We ran r2SCAN on PdAu4Zn (No. 12) and found that its elastic modulus c11 is 191 GPa, its elastic modulus c12 is 142 GPa, its elastic modulus c13 is 129 GPa, its elastic modulus c22 is 159 GPa, its elastic modulus c23 is 144 GPa and its elastic modulus c33 is 209 GPa.